Calculated properties

formula, case, functional, remark, participation of the named motion in the band [%]
amorphous SiO₂ with a surface OH density of 4.1 nm⁻², "band of the bend of CH bonded to two C and Hf (mixed with the C-C stretch of CH bonded to two C and Hf; the highest in wavenumber of 6 such; 2 modes per cell) at the reacting site after the step O-H* + (O)2Hf(C5H5)(NMe2)* → (O)3Hf(C5H5)* + HNMe2 (earlier: HfCp(NMe2)3 binds at O-H and loses NMe2 as HNMe2, then the grafted group loses NMe2 as HNMe2 to another O-H), simulation cell of 1.5 nm²", r²SCAN+rVV10, "one small patch, and a learned potential made the glass; the product may have lower forms", 53